Computed values

the aqueous [Zn(C3H4N2)(H2O)5]²⁺ ion (octahedral, singlet, ligand bound by 1 ring N, protonated at ring N; ligand, in any protonation state: pyrazole) was studied in ωB97M-V/SMD//B3LYP-D4 with no outer waters, where its Wiberg bond order of the Zn–N(ring) bond equals 0.17, its lowest Wiberg index between zinc and an aqua ligand equals 0.10 and its max Wiberg BO for Zn–aqua bonds equals 0.11.
Within ωB97M-V/SMD//B3LYP-D4 with no outer waters, aqueous [Zn(CHN4)(H2O)5]⁺ (octahedral, singlet, ligand bound by 1 ring N; ligand, in any protonation state: tetrazolate) is found to have a Wiberg bond order of the Zn–N(ring) bond of 0.18, a lowest Wiberg index between zinc and an aqua ligand of 0.10 and a max Wiberg BO for Zn–aqua bonds of 0.11.